Computed values

PBEsol gives a (110) film of Ba2ZnIn (about 14 Å thick, with Y for the outermost Ba) (remark: doubtful) a density of states within about 0.2 eV of the Fermi level of 0.649 states/eV per atom. AM05 predicts that a (11-20) thin film of Co3Cu (about 7 Å thick ({110} on the underlying cubic axes), with Pd for the outermost Cu) has a density of states within about 0.2 eV of the Fermi level of 1.042 states/eV per atom, a spin polarisation near the Fermi level of -74.90 % and a largest spin moment on one atom of 1.874 μB. r2SCAN+SOC gives the (10-10) surface of Hf2ZrC2N (space group P-3m1) (8.4 Å film) a density of states within about 0.2 eV of the Fermi level of 0.519 states/eV per atom. optB88-vdW gives hexagonal V4N2PAs (11-20) (space group P-6m2) (6.0 Å film) a density of states within about 0.2 eV of the Fermi level of 0.906 states/eV per atom.